DFT results

## La₈GeTe₄S₃ (No. 166)
BEEF-vdW results
density of states within about 0.4 eV of the Fermi level: 0.584 states/eV per atom

## Hf₄InTe₈ (No. 166), neutral interstitial indium, 26-atom supercell
PBEsol results
density of states within about 0.4 eV of the Fermi level: 0.402 states/eV per atom

## LaSc₃Al₈ (No. 8), neutral missing scandium atom (next to 12 Al and 4 Sc), 36-atom supercell
HSE03+SOC results
density of states within about 0.4 eV of the Fermi level: 0.477 states/eV per atom

## cubic perovskite SrFeO₃
HSE06 results
density of states within about 0.4 eV of the Fermi level: 0.091 states/eV per atom
spin polarisation near the Fermi level: 98.63 %
largest spin moment on one atom: 3.636 μB
measured: ordered moment = 2.7 μB (perovskite, for Fe, 77 K, helical spin structure)

## MgV2O4 (I41/amd), Cd substituting for V, 1 in 8
r2SCAN results
density of states within about 0.4 eV of the Fermi level: 0.353 states/eV per atom
spin polarisation near the Fermi level: 6.87 %
largest spin moment on one atom: 1.585 μB

## Y₃Ir₂Ga₉ (No. 12), neutral missing iridium atom, 28-atom supercell
HSE06 results
density of states within about 0.4 eV of the Fermi level: 0.211 states/eV per atom

## Sr₂PdAg (No. 123), lanthanum-for-strontium substitution, 1 of 16 replaced
HISS results
density of states within about 0.4 eV of the Fermi level: 0.450 states/eV per atom

## SrHfZr₂N₄ (No. 160)
r2SCAN results
density of states within about 0.4 eV of the Fermi level: 0.231 states/eV per atom